Calculated properties

| formula | space group | case | functional | mean outward shift of the defect site's first shell of neighbours [Å] | largest shift of a host atom [Å] |
|---|---|---|---|---|---|
| tetragonal Al₃Co₂Mn | P4/mmm | neutral vacant aluminum site (14-fold site), 24-site supercell | GGA-PBEsol | -0.030 | 0.058 |
| V6PtNi | Pm-3 | neutral Ni-on-V antisite, 32-atom cell | r²SCAN | -0.008 | 0.069 |
| CaBi2RuO6 | R3 | neutral Ca-on-Bi antisite (site 2 of 2), 30-atom cell | r²SCAN | 0.028 | 0.092 |
| tetragonal AlWTi₂ | P4/mmm | neutral tungsten antisite on the titanium site, 32-site supercell | r²SCAN | -0.011 | 0.033 |
| monoclinic VTi₂C₂ | C2/m | neutral vacant vanadium site, 30-site supercell | r²SCAN | 0.051 | 0.107 |
| rhombohedral Hf₂Be₁₇ | R3̄m | neutral vacant beryllium site (10-fold site), 38-site supercell | r²SCAN | -0.020 | 0.054 |
| orthorhombic Zn₄Ba₃Si₄ | Immm | neutral silicon antisite on the zinc site (4-fold site), 33-site supercell | r²SCAN | -0.047 | 0.087 |
| trigonal Zn₆Au₃La₂ | P31m | neutral lanthanum antisite on the zinc site (8-fold site), 33-site supercell | r²SCAN | 0.321 | 0.873 |